Within DFT (LDA), HfNbCSn [No. 164] is found to have a density of states within about 0.2 eV of the Fermi level of 0.364 states/eV per atom. Within DFT-PBEsol, scheelite-type ZrGeO4 (-1% isotropic strain within the (001) plane) is found to have a theoretical smallest direct gap of 4.179 eV. K3Au2Br5 [I4/mmm] was studied in DFT-PBEsol, where its formation energy equals -0.96 eV/atom. Within DFT-r2SCAN, MoReGaC [P-3m1] is found to have a density of states within about 0.2 eV of the Fermi level of 0.852 states/eV per atom.